Computed values

PtC<sub>10</sub>N<sub>2</sub>H<sub>10</sub>Cl<sub>4</sub> in C2/m, No. 12 | r2SCAN+rVV10 | n(N 2p) per atom summed over filled states: 3.0 | occupied N 2p band centre relative to the VBM: -7.46 eV | n(H 1s) per atom summed over filled states: 0.6 | occupied H 1s band centre relative to the VBM: -7.28 eV | n(Pt 5d) per atom summed over filled states: 8.6 | occupied Pt 5d band centre relative to the VBM: -1.47 eV
La4ScMg in P4/mmm | DFT (r2SCAN) | bulk modulus: 28 GPa
Ag2BeSiSe4 in I-4 | r2SCAN shifted to the HSE06 gap | ordinary refractive index at 589 nm: 2.78 | refractive index along the c axis at 589 nm: 2.71
CoIrSb6 in C2/m | r2SCAN with spin–orbit coupling | spin splitting ΔE<sub>VB</sub>: 0.00 meV | valence-band spin-splitting constant: 0.00 eV Å | conduction-band spin splitting: 0.00 meV | conduction-band spin-splitting coefficient α: 0.00 eV Å
Rb<sub>4</sub>Y<sub>3</sub>PaSe<sub>8</sub> in R-3m, No. 166 | r2SCAN+rVV10 | average Bader volume of Rb: 28.1 Å³ | average Bader volume of Y: 15.7 Å³ | average Bader volume of Pa: 22.5 Å³ | average Bader volume of Se: 38.1 Å³
TiNiRhAu in Pmmm, No. 47 | DFT (r2SCAN) | electric field gradient (EFG) V<sub>zz</sub> at titanium nuclei: 0.73 ×10²¹ V/m² | Ti-site field-gradient asymmetry parameter: 0.18 | Ti quadrupolar coupling magnitude: 4.36 MHz | position of the highest-frequency peak in the titanium NQR spectrum: 0.931 MHz | electric field gradient (EFG) V<sub>zz</sub> at nickel nuclei: -3.07 ×10²¹ V/m² | Ni-site field-gradient asymmetry parameter: 0.57
TiSnO<sub>3</sub> in I4/m, No. 87 | r2SCAN with spin–orbit coupling | spin splitting ΔE<sub>VB</sub>: 0.00 meV | valence-band spin-splitting constant: 0.00 eV Å | conduction-band spin splitting: 0.00 meV | conduction-band spin-splitting coefficient α: 0.00 eV Å
Th<sub>5</sub>Bi<sub>3</sub> in P6<sub>3</sub>/mcm, No. 193 | r2SCAN+rVV10 | orbital-resolved DOS at E<sub>F</sub> for Th 6d (eV⁻¹ per Th atom): 1.20 | orbital-resolved DOS at E<sub>F</sub> for Th 5f (eV⁻¹ per Th atom): 0.48 | orbital-resolved DOS at E<sub>F</sub> for Bi 6s (eV⁻¹ per Bi atom): 0.025 | orbital-resolved DOS at E<sub>F</sub> for Bi 6p (eV⁻¹ per Bi atom): 0.17